[r²SCAN] Al1 Mo3 (space group Pm-3n, no. 223), substrate-free layer, 0.75 nm thick, parallel to the (111) plane, 11 atomic planes, both outermost planes Al, [1-21] transport at 300 K (remark: not checked against measurements; very sensitive to the Fermi level): ballistic conductance per width (Fermi level shifted by -0.2 eV) = 2.62 G₀/nm, ballistic conductance per width (Fermi level shifted by -0.1 eV) = 2.36 G₀/nm, ballistic conductance per width (Fermi level shifted by +0.1 eV) = 2.98 G₀/nm, ballistic conductance per width (Fermi level shifted by +0.2 eV) = 2.74 G₀/nm
[r²SCAN] Cu (space group Fm-3m, no. 225), substrate-free layer, 1.24 nm thick, parallel to the (111) plane, 6 monolayers, 300 K, transport along [1-21] (remark: not checked against measurements): ballistic conductance per width (Fermi level shifted by -0.2 eV) = 17.5 G₀/nm, ballistic conductance per width (Fermi level shifted by -0.1 eV) = 17.8 G₀/nm, ballistic conductance per width (Fermi level shifted by +0.1 eV) = 18.3 G₀/nm, ballistic conductance per width (Fermi level shifted by +0.2 eV) = 18.5 G₀/nm
[RPBE on rescaled r²SCAN geometries] Ta (space group Im-3m, no. 229), substrate-free layer, 0.47 nm thick, parallel to the (110) plane, 2 monolayers, 300 K, transport along [1-1-1] (remark: not checked against measurements): ballistic conductance per width (Fermi level shifted by -0.2 eV) = 10.1 G₀/nm, ballistic conductance per width (Fermi level shifted by -0.1 eV) = 10.5 G₀/nm, ballistic conductance per width (Fermi level shifted by +0.1 eV) = 9.89 G₀/nm, ballistic conductance per width (Fermi level shifted by +0.2 eV) = 9.35 G₀/nm
[PBEsol + non-self-consistent spin-orbit coupling on rescaled r²SCAN geometries] C1 W1 (space group P-6m2, no. 187), substrate-free layer, 0.51 nm thick, parallel to the (10-10) plane, [0001] transport at 300 K, 4 atomic planes, top and bottom surfaces differ, upper one terminated by C (remark: not checked against measurements; functionals differ widely on its moments; run without spin, though it may be magnetic): ballistic conductance per width = 7.63 G₀/nm, ballistic conductance per cross-sectional area = 1.18 ×10¹⁵ S/m², ratio to the bulk's ballistic conductance per area = 4.92, ratio to the bulk's conductivity (at the same constant relaxation time) = 2.98
[PBEsol on rescaled r²SCAN geometries] Si1 Ti1 (space group Pnma, no. 62), substrate-free layer, 1.3 nm thick, parallel to the (100) plane, 16-atomic-layer slab, both surfaces Ti-terminated, unrelaxed spacing of 0.86 Å to the subsurface Si layer, T = 300 K, transport along [001] (remark: not checked against measurements; very sensitive to the Fermi level): ballistic conductance per width (Fermi level shifted by -0.2 eV) = 5.55 G₀/nm, ballistic conductance per width (Fermi level shifted by -0.1 eV) = 5.55 G₀/nm, ballistic conductance per width (Fermi level shifted by +0.1 eV) = 4.73 G₀/nm, ballistic conductance per width (Fermi level shifted by +0.2 eV) = 6.39 G₀/nm
[PBEsol + non-self-consistent spin-orbit coupling on rescaled r²SCAN geometries] Mo1 P1 (space group P-6m2, no. 187), substrate-free layer, 0.84 nm thick, parallel to the (10-10) plane, 6 atomic layers thick, different top and bottom surfaces, ordered adsorption of H (9.7 atoms/nm²) on the P-terminated top only, conduction along [1-210] at 300 K (remark: not checked against measurements): ballistic conductance per width = 6.82 G₀/nm, ballistic conductance per cross-sectional area = 0.633 ×10¹⁵ S/m², ratio to the bulk's ballistic conductance per area = 1.01, ratio to the bulk's conductivity (at the same constant relaxation time) = 0.589, ratio to the clean film's ballistic conductance (along the same crystal direction) = 0.865
[RPBE on rescaled r²SCAN geometries] Co1 Si2 (space group Fm-3m, no. 225), substrate-free layer, 2.45 nm thick, parallel to the (111) plane, 24-atomic-layer slab, both surfaces Si-terminated, unrelaxed spacing of 0.77 Å to the subsurface Co layer, T = 300 K, transport along [1-21] (remark: not checked against measurements): ballistic conductance per width = 24.0 G₀/nm, ballistic conductance per cross-sectional area = 0.749 ×10¹⁵ S/m², ratio to the bulk's ballistic conductance per area = 0.939, ratio to the bulk's conductivity (at the same constant relaxation time) = 0.764
[r²SCAN] Ru1 Si1 (space group Pm-3m, no. 221), substrate-free layer, 1.02 nm thick, parallel to the (100) plane, 7 atomic planes, both outermost planes Si, [011] transport at 300 K (remark: not checked against measurements; magnetic here, unlike the bulk, perhaps spuriously; functionals differ widely on its moments): ballistic conductance per width (Fermi level shifted by -0.2 eV) = 8.05 G₀/nm, ballistic conductance per width (Fermi level shifted by -0.1 eV) = 7.38 G₀/nm, ballistic conductance per width (Fermi level shifted by +0.1 eV) = 7.73 G₀/nm, ballistic conductance per width (Fermi level shifted by +0.2 eV) = 8.37 G₀/nm
[RPBE on rescaled r²SCAN geometries] Mo (space group Im-3m, no. 229), substrate-free layer, 3 nm thick, parallel to the (100) plane, 19 monolayers, 300 K, transport along [011] (remark: not checked against measurements): ballistic conductance per width = 29.4 G₀/nm, ballistic conductance per cross-sectional area = 0.755 ×10¹⁵ S/m², ratio to the bulk's ballistic conductance per area = 0.646, ratio to the bulk's conductivity (at the same constant relaxation time) = 0.403
[RPBE on rescaled r²SCAN geometries] RuAl (space group Pm-3m), free-standing 1.04 nm thick (100) film, 7 atomic layers, both faces Al-terminated, with 5.6 F atoms/nm² adsorbed in an ordered layer on the top face, 300 K, current along [011] (remark: not checked against measurements): ballistic conductance per width = 11.7 G₀/nm, ballistic conductance per cross-sectional area = 0.857 ×10¹⁵ S/m², ratio to the bulk's ballistic conductance per area = 0.645, ratio to the bulk's conductivity (at the same constant relaxation time) = 0.585, ratio to the clean film's ballistic conductance (along the same crystal direction) = 1.19
[RPBE on rescaled r²SCAN geometries] NiAl (space group Pm-3m), free-standing 0.61 nm thick (110) film, 3 atomic layers, with 8.6 F atoms/nm² adsorbed in an ordered layer on the top face, 300 K, current along [001] (remark: not checked against measurements): ballistic conductance per width = 6.54 G₀/nm, ballistic conductance per cross-sectional area = 0.819 ×10¹⁵ S/m², ratio to the bulk's ballistic conductance per area = 0.848, ratio to the bulk's conductivity (at the same constant relaxation time) = 0.493, ratio to the clean film's ballistic conductance (along the same crystal direction) = 0.708
[PBEsol on rescaled r²SCAN geometries] Ir (space group Fm-3m), free-standing 1.78 nm thick (111) film, 8 atomic layers, with 7.8 F atoms/nm² adsorbed in an ordered layer on the top face, 300 K, current along [10-1] (remark: not checked against measurements): ballistic conductance per width = 32.3 G₀/nm, ballistic conductance per cross-sectional area = 1.42 ×10¹⁵ S/m², ratio to the bulk's ballistic conductance per area = 0.692, ratio to the bulk's conductivity (at the same constant relaxation time) = 0.512, ratio to the clean film's ballistic conductance (along the same crystal direction) = 0.815